Calculated properties

Formula & Symmetry & Case & Theory & Result \\
\hline
double perovskite La2MgIrO6 & - & - & DFT-r2SCAN & mean Bader basin volume (La) 17.5 Å³; mean Bader basin volume (Mg) 4.4 Å³; mean Bader basin volume (Ir) 11.8 Å³; mean Bader basin volume (O) 12.2 Å³ \\
Ra3Mg2Sb4 & C2/m & - & r2SCAN+rVV10 & colour CIELAB (L*) 67; colour CIELAB (a*) -1; colour CIELAB (b*) -5; colour CIELAB (C*) 5 \\
Li2CaPaS4 & I-4m2 & - & DFT-r2SCAN & volume 21 Å³/atom \\
Na2(OH)I & P2_1/m & - & r2SCAN with spin–orbit coupling & r2SCAN gap with the coupling 3.40 eV \\
VOF2 & P1 & - & DFT-HSE06 & calculated band gap 2.4 eV \\
CaYSc2S4 & P2/m & - & DFT-r2SCAN & elastic constant (C44) 77.3 GPa; elastic constant (C55) 77.1 GPa; elastic constant (C66) 57.4 GPa; elastic constant (C15) -26.2 GPa; elastic constant (C25) 27.2 GPa; elastic constant (C35) -1.6 GPa \\
La3Sn & I4/mmm & Mössbauer signal from 119Sn nuclei & DFT-r2SCAN & isomer shift against CaSnO3 or SnO2 (Sn) 1.81 mm/s; quadrupole splitting (Sn) -0.58 mm/s; field gradient Vzz (Sn) 7.03 ×10²¹ V/m²; field gradient's asymmetry (Sn) 0.00 \\
ordered Sr0.25Ca0.75Br2 & R-3m & - & r2SCAN+rVV10 & volume 33 Å³/atom \\